Simulation summary

formula & system & theory & density of states within about 0.2 eV of the Fermi level [states/eV per atom] \\
\hline
2H-TaS₂ & 2D form, 2 layers & LDA (VWN) & 0.756 \\
C11b WSi₂ & (001) facet, 3.9 Å film & LDA & 1.142 \\